Formula; Symmetry; Case; Method; Remark; Result
Cs2GeSe4; P-1; neutral vacant cesium site (site 1 of 2), 28-atom simulation cell, with respect to the elemental phases; r2SCAN; -; formation energy 4.04 eV
OPbSnSr2; P4/mmm; -; r2SCAN; -; "modulus of rigidity (Hill average) 28.61 GPa; modulus of elasticity (Hill average) 72.39 GPa; Poisson's ratio from the Hill-averaged bulk and shear moduli 0.265; longitudinal acoustic velocity (polycrystalline average) 3.714 km s⁻¹; transverse wave speed c_T in a polycrystalline solid 2.099 km s⁻¹; elastic Debye temperature θ_D 233.3 K"
CdInPSe; R3m; (11-20)-oriented surface, 4.2-Å-thick slab; PBEsol; -; theoretical E_gap 1.88 eV
Al2BaO4; P6322; sulfur dopant on an oxygen site (5-fold site), site fraction 1/24; r2SCAN+rVV10; -; substitutional energy 3.51 eV
Au2RhSc3; P4/mmm; (101)-oriented surface, 9.4-Å-thick slab; PBEsol; -; specific surface energy 1.64 J m⁻²
CoPt2; I4/mmm; (110)-oriented surface, 5.7-Å-thick slab; HSE03; -; "density of states within about 0.2 eV of the Fermi energy 0.506 states/eV per atom; electron spin polarization in an energy window around E_F -16.40 %; maximum local spin moment 2.581 Bohr magnetons"
Ag2AuS4V; I-42m; -; PBEsol; -; "elastic stiffness constant C33 85.79 GPa; elastic stiffness constant C44 8.27 GPa; Poisson's ratio from the Hill-averaged bulk and shear moduli 0.446; longitudinal acoustic velocity (polycrystalline average) 3.868 km s⁻¹; transverse wave speed c_T in a polycrystalline solid 1.213 km s⁻¹; elastic Debye temperature θ_D 149.0 K"
IrTa; Pmma; molybdenum dopant on an iridium site (site 2 of 2), site fraction 1/12; PBEsol; doubtful: the cell, or its vacuum, may be too small for this result; substitutional energy 1.55 eV
Pd7Ru; Fm-3m; molybdenum dopant on a ruthenium site, site fraction 1/4; HSE06; doubtful: the cells may be in different spin or electronic states, so their differences needn't come from the stated change; substitutional energy -4.28 eV
La2Y3; R-3m; -; PBEsol; -; density of states within about 0.2 eV of the Fermi energy 1.317 states/eV per atom
Ba2SnTe3; P-3m1; (11-20)-oriented surface, 7.1-Å-thick slab; HSE06; -; specific surface energy 0.50 J m⁻²
BrEu2P; R-3m; (11-20)-oriented surface, 8.4-Å-thick slab; PBEsol; -; "electron spin polarization in an energy window around E_F 99.45 %; maximum local spin moment 6.846 Bohr magnetons"
TlMnVBr6; P312; neutral V interstitial, 27-atom cell; r2SCAN; -; "density of states within about 0.4 eV of the Fermi energy 0.304 states/eV per atom; electron spin polarization in an energy window around E_F 100 %; net spin magnetisation per cell 26 Bohr magnetons; maximum local spin moment 4.587 Bohr magnetons"
Br2IZr; Amm2; chlorine dopant on an iodine site, site fraction 1/8; HISS; -; theoretical energy gap between occupied and unoccupied states 1.279 eV
Ba3CrN3; P63/m; (0001)-oriented surface, 10.8-Å-thick slab; r2SCAN; -; theoretical E_gap 0.26 eV
Ba2InGa7; P-4m2; neutral Ga vacancy (site 2 of 5), 30-atom cell, from the pure elements; AM05; doubtful: it includes the strain energy of another functional's geometry; formation energy 0.93 eV
GeRu2SiY; -; (100) surface slab, t ≈ 8 Å, outermost Ru atoms replaced with Fe; PBEsol; -; "density of states within about 0.2 eV of the Fermi energy 0.797 states/eV per atom; electron spin polarization in an energy window around E_F -29.03 %; maximum local spin moment 2.196 Bohr magnetons"
CoNi2Si4V2; I4mm; (100)-oriented surface, 5.7-Å-thick slab; HSE06; -; work function φ 4.37 eV
Be2HgSeTe3Zn; Pmm2; -; PBEsol; -; compression modulus 56 GPa
Se3Y2; C2/m; neutral vacant selenium site (site 2 of 2), 30 atoms per supercell; PBEsol; doubtful: the moment doesn't fit the electron count, so bands are partly filled on this k-mesh; "net spin magnetisation per cell 1.231 Bohr magnetons; maximum local spin moment 0.078 Bohr magnetons"
GaPt4Sc5; P4/mmm; -; PET-MAD-S 1.6 (machine-learned potential); -; "modulus of rigidity (Hill average) 37.90 GPa; modulus of elasticity (Hill average) 102.1 GPa; elastic stiffness constant C11 143.2 GPa; elastic stiffness constant C12 93.82 GPa; elastic stiffness constant C13 98.39 GPa; elastic stiffness constant C33 131.7 GPa"
BaF6Os; R-3m; -; PBEsol; -; V/N 14.6 Å^3/atom
SnGe7Se8; Pm; neutral Se vacancy (site 8 of 8), 32-atom cell, from the pure elements; LDA; -; formation energy 2.32 eV
Cu3SbSe4; P-43m; neutral Cu vacancy, 32-atom cell; r2SCAN+rVV10; -; density of states within about 0.4 eV of the Fermi energy 0.456 states/eV per atom
Al4Co2Mn; R-3m; -; r2SCAN+rVV10; -; "density of states within about 0.4 eV of the Fermi energy 0.406 states/eV per atom; maximum local spin moment 3.259 Bohr magnetons"
AgS8Sc5; I-4m2; selenium dopant on a sulfur site (next to 4 Sc), site fraction 1/16; r2SCAN; -; substitutional energy 0.45 eV
HfO8TiV2; Cmmm; (100)-oriented surface, 9.7-Å-thick slab; r2SCAN; -; "density of states within about 0.2 eV of the Fermi energy 0.095 states/eV per atom; electron spin polarization in an energy window around E_F 100 %; maximum local spin moment 0.916 Bohr magnetons"
ScCo6Ge4Si2; P6/mmm; -; LDA; -; density of states within about 0.4 eV of the Fermi energy 0.681 states/eV per atom
AgCo3; P-6m2; -; HSE06; -; "density of states within about 0.2 eV of the Fermi energy 0.338 states/eV per atom; electron spin polarization in an energy window around E_F -32.93 %; maximum local spin moment 2.139 Bohr magnetons"
Ag3Cu2Al3; P3m1; -; PET-MAD-S 1.6 (machine-learned potential); -; minimum optical phonon frequency ω_min at the Γ point (imaginary modes negative) 36.94 cm-1
NbNi2Sn; Fm-3m; (110)-oriented surface, 10.8-Å-thick slab; HSE06; doubtful: it includes the strain energy of another functional's geometry; specific surface energy 1.70 J m⁻²
Ag3Cu2; P4/mmm; palladium dopant on a silver site (next to 12 Ag), site fraction 1/24; PBEsol; -; density of states within about 0.4 eV of the Fermi energy 0.287 states/eV per atom